## the product complex of the gas-phase ligand exchange WH(O)F3 + AlH3 → WH2(O)F2 + AlH2F, singlet
ωB97X-V results
d(Al–F) for the bond formed by the reaction: 1.65 Å
Mayer bond order of the Al–F bond formed in the reaction: 1.11

## Mo(CH3)F5 + Al(CH3)3 → Mo(CH3)2F4 + Al(CH3)2F TS (ligand exchange, gas phase), on the singlet potential energy surface
ωB97X-V results
r_Al–F (forming bond): 1.94 Å
Mayer bond order (MBO) of the Al–F bond being formed: 0.34

## post-reaction complex of the ligand exchange Pt(CH3)2F4 + Al(CH3)3 → Pt(CH3)3F3 + Al(CH3)2F in the gas phase, calculated as a singlet
ωB97X-D3(BJ) results
d(Al–F) for the bond formed by the reaction: 1.80 Å
Mayer bond order of the Al–F bond formed in the reaction: 0.64

## intermediate complex in the ligand exchange W(CH3)F5 + Al(CH3)3 → W(CH3)2F4 + Al(CH3)2F in the gas phase, singlet state, after bond formation but before bond cleavage
ωB97X-D3(BJ) results
d(Al–F) for the bond formed by the reaction: 1.74 Å
Mayer bond order of the Al–F bond formed in the reaction: 0.71